DFT results

| Compound | Symmetry | Case | Functional | Calculated band gap [eV] | expt. |
|---|---|---|---|---|---|
| HfZr3O8 | P-4m2 | +3.6% uniaxial strain along [001], other dimensions held | mBJ | 5.10 | - |
| monoclinic PtAuNi2Si4 | Pm, #6 | - | DFT (r2SCAN) | 0.00 | - |
| orthorhombic AlInNSb | Pmm2, #25 | - | revPBE | 0.00 | - |
| Mg3Zn5Te8 | Pmm2 | Pmm2 order with 54% unlike pairs | HSE06@PBE | 2.27 | - |
| orthorhombic In3AlP3Bi | Amm2, #38 | - | LAK | 0.00 | - |
| RbYCr2O6 | P4/mmm | -2.4% uniaxial strain along [100] | RPBE | 0.00 | - |
| In2PAs | F-43m | -2.4% biaxial strain in the (001) plane, other dimensions held | DFT (PBEsol) | 0.27 | - |
| tetragonal Ba2TiSnO6 | P4/mmm, #123 | (001)-plane biaxial strain: +3% | PBEsol0 | 3.89 | - |
| Sn3N4 | P31c | - | HSE06@PBE | 1.44 | Sn3N4 (γ, spinel, Fd-3m): band gap 1.55 eV |
| Cs3RbCl4 | Cmmm | +2% uniaxial strain along [010] | HSE06@PBE | 6.15 | - |
| Pb2HfTiO6 | R3m | - | DFT (LDA) | 2.50 | - |
| trigonal GeBi2Sb2S7 | P3m1, #156 | - | DFT (r2SCAN) | 0.68 | - |